Simulation summary

## free-standing wz-GaN(10-10) (bulk space group P6_3mc, thickness of 3 cation layers), before adsorption
r2SCAN+rVV10 results
remark: not checked against measurements
surface excess stress parallel to the cell edge of length 3.19 Å (positive values indicate tension): -1.96 N/m
in-plane surface stress normal to the 3.19 Å lattice vector (positive = tensile): -1.29 N/m
shear surface stress along the 3.19 Å cell edge (absolute value): 0.00 N/m